With BEEF-vdW on rescaled rev-vdW-DF2 geometries, we obtain for the Ir_Mo defect 3.0 Å below the Mo(100) surface (remark: the same calculation in rev-vdW-DF2 missed its lab check on pure metals) a substitution energy (Ir taken from solid Ir, Mo returned to solid Mo) of 0.36 eV and a segregation energy (from the like site 4.6 Å deep, negative if this site is favored) of 0.27 eV. With PBEsol on rescaled r2SCAN geometries, we obtain for a free-standing 0.42 nm diameter [001] nanowire of ZrSi2 (zirconium disilicide) (Cmcm, No. 63) (modeled as a periodic ZrSi2 cell of 3 atoms) (remark: this method missed its lab check on elements' work functions) a work function of 3.95 eV. With HSE06-D3//r2SCAN+rVV10, we obtain for Hf(NMe2)4 adsorbed on bare anatase TiO2(001) (adsorbed without dissociation, 0.78/nm²) (remark: not checked against measurements; the real surface's reconstruction is left out; the surface is metastable, as it has a lower form; at best metastable, as a reacted form is lower in r2SCAN+rVV10; a bond of the surface opens) an adsorption energy (negative if bound) of -4.97 eV. Calculations on a vacuum-separated HfO2 (101) slab containing 8 cation planes and constructed from the non-centrosymmetric orthorhombic structure (space group Pca2_1) (P along c, 2 F⁻ adsorbed on the P+ surface and 2 F substituting for O on the P− surface per 36 Å²) with r2SCAN+rVV10 (remark: not checked against measurements; it may have no barrier to the lower form; only metastable) yield a mean bond length of F bound to 1 cation (at the polarization's positive face) of 1.91 Å and a mean Bader charge of F bound to 1 cation (at the polarization's positive face) of -0.70 e. With CCSD(T)//ωB97X-D3(BJ), we obtain for the gas-phase ion-pair formation e⁻ + SbMe2(OiPr) → SbMe2⁻ + OiPr⁺ (rearranged) + e⁻ (remark: not checked against measurements) a thermochemical threshold energy at 0 K of 7.91 eV. Calculations on the first transition state in the aqueous cleavage of the Ti-N bond of TiF3-NHTi(OH)3 (a cluster model of the oxidised surface of a nitride of Ti) by F⁻ (3 further explicit waters, etchant at 1 mol/L, a path on which the metal first binds the new group; at this point: Ti-F forms) with ωB97M-V/SMD//B3LYP-D4 yield a Ti-N Wiberg bond order (bond to the leaving group) of 0.42, an intrinsic atomic orbital charge on the central Ti of 1.60 e, an intrinsic atomic orbital charge on the leaving N of -0.94 e and a Ti-F Wiberg bond order (forming bond) of 0.07. With r2SCAN+rVV10 on r2SCAN geometries, we obtain for cleavage on the (10-10) plane of TaN (tantalum nitride) (P-62m, No. 189) (ε modification, fracture between planes spaced 1.50 Å, one half ending in Ta and N atoms, the other half ending in Ta atoms) (remark: not checked against measurements; r2SCAN probably overstates the clean faces' magnetism; may depend on the slab's thickness) a relaxed work of separation (both faces together, in the 1×1 cell) of 7.19 J/m². With HSE, we obtain for V_N near the Si3N4/GaN(1-100) interface (3.4 Å from interface 2 on the GaN side, site with 4 Ga neighbors) (remark: one site in one model) a net spin moment (charge state -1) of 0.00 μB and a shortest distance across the vacancy, Ga-Ga (charge state -1) of 2.66 Å. Calculations on Hf on Al's site next to interstitial H in θ-Al2O3 (C2/m) (charge -1, Cs symmetry) with RPBE at r2SCAN's lattice yield a mean distance from H to 2 Al neighbours (for the defect's H, 100-site cell, one k-point) of 1.758 Å. Calculations on the etch step *OH + *OH → *O + H2O(g) (H2O forming from OH and a neighbouring OH; once the site has reacted with 2 HCl) on pristine (111) facet of bixbyite-phase In2O3 (1.78 nm² supercell) with rev-vdW-DF2//r2SCAN+rVV10 (remark: not checked against measurements; the initial surface may have a lower form; the product is barely a minimum) yield a reaction energy (to the adsorbed products, before desorption) of 1.35 eV. Calculations on O on N's site beside O on N's site in free-standing monolayer h-BN with dielectric-dependent range-separated hybrid r2SCAN (remark: the conduction band edge is a weakly bound state; such values missed their lab check) yield a transition level below conduction band (+2/+1) of 5.69 eV, a transition level below conduction band (+1/0) of 3.96 eV and a transition level below conduction band (0/-1) of 0.91 eV. Calculations on the reaction Ti(CH2)* → Ti* + CH2* on Si/Ti-terminated Ti5Si3(0001) with RPBE//rev-vdW-DF2 (remark: this method puts whole depositions too far uphill; the program warned about an electronic state) yield a reaction energy (each species adsorbed separately) of -0.20 eV. With r2SCAN on HSE06 geometries, we obtain for Ca on Al's site next to Hf on Al's site in wurtzite AlN (P63mc) (charge -1, spin 1/2, about C1 symmetry, nucleus: Al with 4 N at 1.84 to 1.93 Å, 3.07 Å from the atom with the most spin) a quadrupole coupling eQVzz/h of ²⁷Al of -3.59 MHz and a net spin on the atom (in its Voronoi cell) of 0.114 electrons. Calculations on the reaction Si-N + HCl → Si-Cl + H-N of one molecule with one Si-N bond in silicon-rich amorphous SiN:H network in which H makes up 13% of the atoms (Si52N56H16 cell) (at one 1.73 Å bond picked as typical, with the attacked Si bonded to 1 H, 2 N and 1 Si, and the leaving N to 3 Si at angles of 108° and 127° to the bond, with the molecule beside it, before it reacts) with r2SCAN+rVV10 (remark: the glass is a bond-switching model) yield a distance from the attacked Si to the leaving N of 1.73 Å, a distance from the attacked Si to the molecule's Cl of 3.75 Å, a distance from the molecule's Cl to the transferred H of 1.33 Å and a distance from the leaving N to the transferred H of 4.16 Å. With LC-ωPBE-D3(BJ)/SMD//B3LYP-D4, we obtain for the cleavage of the Si–N bond of the silicon nitride cluster model SiF3-NHSiH3 by H3PO4 in aqueous solution (1 extra explicit H2O, etchant concentration 1 mol/L, stepwise via adduct) (remark: this method missed its lab check; ωB97M-V's Si-N barriers are far below those from measured etch rates) a Gibbs energy barrier at 25 °C (largest rise from the reactants or any minimum reached first) of 54.6 kJ/mol and a log10 of the Eyring rate per bond in s⁻¹ (25 °C, 1 mol/L of etchant) of 3.2. With PBE0-D3(BJ)//ωB97X-D3(BJ), we obtain for Pt(OH)⁻ formation by DEA to gaseous Pt(OH)(acac), with acac as the neutral co-fragment (acac: acetylacetonato) (remark: not checked against measurements) a thermochemical threshold energy at 0 K of 1.72 eV.